Calculated properties

At the DFT (PBEsol) level, a neutral Ni monovacancy in Hf$_2$NiSi$_2$ in No. 12 (30 atoms per supercell) (remark: doubtful: the average over energy may be far from the value at the Fermi level itself, and can even change the other way) shows a density of states within about 0.4 eV of the Fermi level of 0.492 states/eV per atom.
At the DFT (r2SCAN) level, a N substitutional on O (next to 2 W) in WTiO$_4$ in No. 26 (1 in every 16 substituted) shows a density of states within about 0.4 eV of the Fermi level of 0.349 states/eV per atom.